Simulation summary

Compound & Space group & System & Functional & Electron affinity χ [eV] \\
\hline
wolframite-type ScTaO4 & P2/c & (011) surface, ending in O over Sc, from the bulk band edges & r2SCAN & 1.8 \\
Co2V2O5(SeO3)2 & P21/m & (102) surface, ending in O over O, 3 O, O4Se, Co2V2O2 and Se, from the bulk band edges & HSE06 & 4.3 \\
ThSe2 & Pnma, no. 62 & (011) surface, terminated by Se over Se and Th, from the bulk band edges & r2SCAN+rVV10 & 4.6 \\
Mo2MgO5 & Cmcm, no. 63 & (001) surface, terminated by O over Mo, from the bulk band edges & r2SCAN+U & 4.0 \\
VTaO5 & P2_1/c, no. 14 & (11-2) surface, terminated by 2 O over a half-occupied layer of O and 2 V, from the bulk band edges & r2SCAN & 6.9 \\
SnVO4 & Cmmm & (010) surface, ending in O over SnVO2, from the bulk band edges & HSE06 & 4.7 \\
CdCu2SiTeSe3 & Cm, no. 8 & (001) surface, terminated by a half-occupied layer of Cu over 2 Se, from the bulk band edges & HSE06 & 4.0 \\
ZnBaF4 & Cmc2_1, no. 36 & (110) surface, terminated by F over Zn, from the bulk band edges & r2SCAN & 2.1 \\